{"formula": "rhombohedral PdPbF₆ (112̄0)", "sg": "R3̄m", "case": "11.0 Å film", "xc": "HSE12s", "EA [eV]": 6.85}
{"formula": "monoclinic BiTe₂", "sg": "C2/m", "case": "neutral Bi_Te (site 4 of 4), 36-atom cell, Te-rich", "xc": "r2SCAN+D3(BJ)", "formation enthalpy [eV]": 1.15}
{"formula": "monoclinic NbMoS₃Se", "sg": "Cm", "case": "P_Se (next to 3 Mo), 1 in 6", "xc": "r2SCAN+D3(BJ)", "length of lattice vector a [Å]": 12.28, "lattice parameter b [Å]": 3.293, "c-axis length [Å]": 11.39, "⟨d⟩ from the doped site to its 3 NNs [Å]": 2.403, "change in average atomic volume [%]": -1.150}
{"formula": "Y5ZrSb6", "sg": "C2/m", "xc": "v2-sregTM", "DOS near E_F (about ±0.4 eV) [states/eV per atom]": 0.296}